amorphous Ga-Zn oxide (Ga:Zn = 2:1), O atom (bonded to 1 Ga and 2 Zn; 1.60 Å from the defect) at an O vacancy holding two H (charge +2; as one H on metal and a hydroxyl; the missing O was bonded to 2 Ga and 2 Zn; nearest metals Ga at 1.7 Å, Ga at 2.3 Å, Zn at 2.4 Å, Zn at 2.5 Å and Ga at 3.5 Å) | DFT-r2SCAN (remark: such values missed their lab check; a learned potential made the glass) | ¹⁷O quadrupolar coupling constant C_Q -2.97 MHz | asymmetry parameter of the nuclear quadrupole interaction 0.78
a shorted capacitor of polar (Pca21) ZrO2 (111) between Cr(111) electrodes, 6 cation planes thick, bcc Cr strained to fit the film, abrupt single-domain model, polarization counted from cubic fluorite | RPBE on r²SCAN+rVV10 geometries (remark: the same calculation in HSE06 missed its lab check; the electrode is strained by up to 6.5%; an electrode reconstructed; sensitive to spin) | n-type SBH (polarization away from the interface) 0.82 eV | E_C − E_F at the interface that the polarisation points towards 1.17 eV | Schottky barrier for holes Φ_Bp (P away from the contact) 3.11 eV | hole Schottky barrier height with polarization pointing toward the interface 2.77 eV